First-principles data

tetragonal BaTiO₃ (P4mm), point defect Ru_Ba, with the pure elements as reservoirs; r²SCAN with HSE06 band edges (remark: the perfect host is probably unstable at 0 K; not checked against measurements); formation energy with Fermi level in mid gap 6.89 eV; most stable charge with Fermi level in mid gap 2 e
wurtzite InN, point defect Al_In, with the pure elements as reservoirs; r²SCAN with HSE06 band edges (remark: an unsure finite-size correction; not checked against measurements); formation energy with Fermi level in mid gap -2.61 eV; most stable charge with Fermi level in mid gap 0.00 e
ZnInGaO4 (R3m), interstitial B, with the pure elements as reservoirs; r²SCAN with HSE06 band edges (remark: a lower state may be missing; an unsure finite-size correction; not checked against measurements); formation energy with Fermi level in mid gap -3.02 eV; most stable charge with Fermi level in mid gap 3 e
rutile SnO2 (P42/mnm), interstitial Cu, with the pure elements as reservoirs; DFT-HSE06 (remark: a lower state may be missing; not checked against measurements); formation energy with Fermi level in mid gap 0.35 eV; most stable charge with Fermi level in mid gap 2 e; formation energy with Fermi level at valence band top (charge +2) -2.52 eV; formation energy with Fermi level at valence band top (charge +1) -0.21 eV
rhombohedral MoS₂, point defect Te_S, on the 3a site with 3 Mo neighbours at a mean 2.40 Å, with the pure elements as reservoirs; r²SCAN+rVV10 with HSE06 band edges (remark: not converged with the cell's size; not checked against measurements); formation energy with Fermi level in mid gap 1.25 eV; most stable charge with Fermi level in mid gap 0.00 e
Dy₂O₃ (Ia3̄), point defect Y_Dy, on the 8a site with 6 O neighbours at a mean 2.28 Å, with the pure elements as reservoirs; r²SCAN with HSE06 band edges (remark: the guest's 4f shell is frozen; not checked against measurements); formation energy with Fermi level in mid gap -0.24 eV; most stable charge with Fermi level in mid gap 0.00 e
ordered Ga₀.₁₂₅Al₀.₈₇₅N (Cm), point defect Ti_Ga, an ordered alloy, with the pure elements as reservoirs; r²SCAN with HSE06 band edges (remark: not checked against measurements); formation energy with Fermi level in mid gap -1.66 eV; most stable charge with Fermi level in mid gap 1 e
ordered In₀.₇₅Al₀.₂₅As (P4̄3m), point defect Ni_Al, an ordered alloy, with the pure elements as reservoirs; r²SCAN+rVV10 with HSE06 band edges (remark: not checked against measurements); formation energy with Fermi level in mid gap 2.22 eV; most stable charge with Fermi level in mid gap 0.00 e
As₂Se₃ (C2/m), point defect Sb_Se, on the 4i site with 3 As neighbours at a mean 2.58 Å, with the pure elements as reservoirs; rev-vdW-DF2 with HSE06 band edges (remark: not checked against measurements); formation energy with Fermi level in mid gap 0.94 eV; most stable charge with Fermi level in mid gap -1 e
diamond cubic Si (Fd-3m), Sn on Si's site, with the pure elements as reservoirs; DFT-HSE06 (remark: not checked against measurements); formation energy with Fermi level in mid gap 0.64 eV; most stable charge with Fermi level in mid gap 0.00 e; formation energy with Fermi level at valence band top (charge 0) 0.64 eV
Si₂ON₂ (Cmc2₁), point defect Cuᵢ, with the pure elements as reservoirs; r²SCAN with HSE06 band edges (remark: a lower state may be missing; not checked against measurements); formation energy with Fermi level in mid gap 2.66 eV; most stable charge with Fermi level in mid gap 1 e
diamond-cubic Ge (Fd3̄m), point defect Znᵢ, with the pure elements as reservoirs; rev-vdW-DF2 with HSE06 band edges (remark: an unsure finite-size correction; a lower state may be missing; not checked against measurements); formation energy with Fermi level in mid gap 2.35 eV; most stable charge with Fermi level in mid gap 0.00 e
YAG (Y₃Al₅O₁₂) (Ia3̄d), point defect As_Al, on the 16a site with 6 O neighbours at a mean 1.92 Å, with the pure elements as reservoirs; r²SCAN with HSE06 band edges (remark: not checked against measurements); formation energy with Fermi level in mid gap 6.39 eV; most stable charge with Fermi level in mid gap 2 e
β-Si₃N₄, point defect Re_Si, with the pure elements as reservoirs; rev-vdW-DF2 with HSE06 band edges (remark: not checked against measurements); formation energy with Fermi level in mid gap 6.29 eV; most stable charge with Fermi level in mid gap 0.00 e
Si₂CN₄ (Aea2), point defect As_Si, with the pure elements as reservoirs; r²SCAN with HSE06 band edges (remark: not checked against measurements); formation energy with Fermi level in mid gap 5.08 eV; most stable charge with Fermi level in mid gap -1 e
B-Ta₂O₅ (C2/c), point defect In_Ta, with the pure elements as reservoirs; DFT-HSE06 (remark: a hybrid suits this metal reservoir poorly; not checked against measurements); formation energy with Fermi level in mid gap 6.58 eV; most stable charge with Fermi level in mid gap -2 e; formation energy with Fermi level at valence band top (charge 0) 9.14 eV; formation energy with Fermi level at valence band top (charge -1) 10.08 eV; formation energy with Fermi level at valence band top (charge -2) 11.34 eV
orthorhombic GeSe, point defect N_Se, with the pure elements as reservoirs; r²SCAN+rVV10 with HSE06 band edges (remark: not checked against measurements); formation energy with Fermi level in mid gap 1.34 eV; most stable charge with Fermi level in mid gap -1 e
rutile TiO₂ (P4₂/mnm), point defect Mnᵢ, with the pure elements as reservoirs; rev-vdW-DF2 with HSE06 band edges (remark: a lower state may be missing; not checked against measurements); formation energy with Fermi level in mid gap -2.83 eV; most stable charge with Fermi level in mid gap 4 e
monoclinic HfO2 (P21/c), As on Hf's site, with the pure elements as reservoirs; DFT-HSE06 (remark: a hybrid suits this metal reservoir poorly; not checked against measurements); formation energy with Fermi level in mid gap 8.15 eV; most stable charge with Fermi level in mid gap -1 e; formation energy with Fermi level at valence band top (charge +1) 6.34 eV; formation energy with Fermi level at valence band top (charge -1) 10.99 eV
tetragonal PbTiO3 (P4mm), P on Pb's site, with the pure elements as reservoirs; DFT-HSE06 (remark: not checked against measurements); formation energy with Fermi level in mid gap 0.23 eV; most stable charge with Fermi level in mid gap 1 e; formation energy with Fermi level at valence band top (charge +3) -4.20 eV; formation energy with Fermi level at valence band top (charge +1) -1.34 eV; formation energy with Fermi level at valence band top (charge 0) 1.41 eV
cubic BAs (F4̄3m), point defect Alᵢ, with the pure elements as reservoirs; r²SCAN with HSE06 band edges (remark: a lower state may be missing; not checked against measurements); formation energy with Fermi level in mid gap 6.61 eV; most stable charge with Fermi level in mid gap 2 e
corundum-type Ga₂O₃, point defect Al_Ga, with the pure elements as reservoirs; r²SCAN with HSE06 band edges (remark: not checked against measurements); formation energy with Fermi level in mid gap -2.98 eV; most stable charge with Fermi level in mid gap 0.00 e
cubic Sc₂O₃ (Ia3̄), point defect B_O, in the growth that favours it most, with chemical potentials relative to the elements of -1.35 eV for B and -6.43 eV for O; r²SCAN with HSE06 band edges (remark: not checked against measurements); formation energy with Fermi level in mid gap 0.93 eV
α-Al2O3 (R-3c), Hf on Al's site, with the pure elements as reservoirs; r²SCAN with HSE06 band edges (remark: not checked against measurements); formation energy with Fermi level in mid gap 0.71 eV; most stable charge with Fermi level in mid gap 1 e